Simulation summary

Within r²SCAN, C bound to a monovacancy in cubic vanadium (V) (Im-3m) (C at a site neighboring 6 V) (remark: not checked against measurements; run without spin, though r2SCAN would give the crystal moments) is found to have a vacancy trapping energy of interstitial carbon neglecting zero-point energy (positive when trapping is favorable) of 0.36 eV and an E<sub>b</sub> of interstitial C to the vacancy (with ZPE, E<sub>b</sub> > 0 for attraction) of 0.36 eV.
Within r2SCAN+rVV10 on rescaled r2SCAN geometries, C trapped at a vacancy of Al in CuAl2 (I4/mcm) (C next to 4 Al) (remark: not checked against measurements) is found to have a vacancy trapping energy of interstitial carbon neglecting zero-point energy (positive when trapping is favorable) of 0.24 eV and an energy released when the vacancy captures an interstitial C atom (positive if exothermic, with r²SCAN zero-point correction) of 0.24 eV.
The bound C–vacancy pair, with the vacancy on the Al site, in cubic rhodium aluminide (RhAl) (Pm-3m) (C with 1 Al and 4 Rh neighbors) was studied in RPBE on rescaled r2SCAN geometries (remark: not checked against measurements), where its vacancy trapping energy of interstitial carbon neglecting zero-point energy (positive when trapping is favorable) equals 0.38 eV and its energy released when the vacancy captures an interstitial C atom (positive if exothermic, with r²SCAN zero-point correction) equals 0.41 eV.
The bound C–vacancy pair, with the vacancy on the Co site, in cubic cobalt aluminide (CoAl) (Pm-3m) (C with 1 Co and 4 Al neighbors) was studied in RPBE on rescaled r2SCAN geometries (remark: not checked against measurements; run without spin, though r2SCAN would give the crystal moments), where its vacancy trapping energy of interstitial carbon neglecting zero-point energy (positive when trapping is favorable) equals 0.26 eV and its energy released when the vacancy captures an interstitial C atom (positive if exothermic, with r²SCAN zero-point correction) equals 0.30 eV.
C trapped at a vacancy of Si in TiSi2 (Fddd) (C next to 3 Si and 1 Ti) was studied in r²SCAN (remark: not checked against measurements), where its vacancy trapping energy of interstitial carbon neglecting zero-point energy (positive when trapping is favorable) equals 1.49 eV and its E<sub>b</sub> of interstitial C to the vacancy (with ZPE, E<sub>b</sub> > 0 for attraction) equals 1.49 eV.